DFT-LDA run on Sb6SSe3Te5 [#8], nanosheet, 1 layer thick (remark: doubtful: it includes the strain energy of another functional's geometry) finished: E_form = -0.11 eV atom⁻¹
PET-MAD-S 1.6 (machine-learned potential) run on RuBiAs [#14] finished: V/N = 21.0 Å³ per atom
GGA-PBEsol run on Rh4Sn3Sb [#6], neutral Sn_i, supercell size: 32 atoms (remark: doubtful: a label or description may not fit the structure that was computed) finished: density of electronic states g(E) within roughly 0.4 eV on either side of the Fermi level = 0.419 states/eV per atom
mBEEF run on TiCoAl [#63] (remark: doubtful: it includes the strain energy of another functional's geometry) finished: E_form = -0.51 eV atom⁻¹
HSE run on Mg3SSe2 [Immm], (010) surface, 10.7 Å film finished: calculated lowest direct band-gap energy E_dir = 3.306 eV
DFT-LDA run on In6P2As3Sb [#25], neutral V_In (site 2 of 4), supercell size: 24 atoms finished: calculated electronic gap between occupied and empty levels = 0.000 eV
HSE run on CsYMnBr6 [#149], (11-20) surface plane, 14.0 Å thick film finished: electron affinity = 2.68 eV
SOGGA run on silicon monosulfide (SiS), neutral V_Si in a sheet, Si-rich environment, 48 atoms per supercell (remark: doubtful: it includes the strain energy of another functional's geometry) finished: E_form = 1.32 eV
HSE12s run on K2NbRuO6 [Fm-3m], neutral C interstitial, 30-atom cell finished: density of electronic states g(E) within roughly 0.4 eV on either side of the Fermi level = 0.237 states/eV per atom
HSE run on Ba2SnBiO6 [#225], Zr_Sn, 1 of 4 replaced finished: ΔE_sub = -5.26 eV
SevenNet-l3i5 (machine-learned potential) run on Cd2Sn4SeS5 [#38] (remark: doubtful: it includes the strain energy of another functional's geometry) finished: E_form = -0.44 eV atom⁻¹
HSE run on Ti2CuSn [#123], neutral V_Sn, 32 atoms per supercell, pure elements as reference (remark: doubtful: it includes the strain energy of another functional's geometry) finished: E_form = 3.85 eV
r²SCAN run on Pt2Pd5 [#12] finished: V/N = 15.0 Å³ per atom
r²SCAN run on Ba5V5O14 [#164], Ti_V (site 2 of 3), 1 of 5 replaced finished: unit-cell parameter a = 5.773 Å, c lattice constant = 12.09 Å, average distance from the dopant site to its 6 nearest neighbors = 1.994 Å, ΔV/V (per-atom volumes) = 0.482 %
MACE-MPA-0 (machine-learned potential) run on Mg2Sc6N [#225] (remark: without LO-TO splitting) finished: maximum zone-center phonon frequency (no LO-TO splitting) = 391 cm^-1
BEEF-vdW run on Co6Al5Ge [#65], (010) surface plane, 6.0 Å thick film finished: magnetic moment = 0.00 Bohr magnetons per atom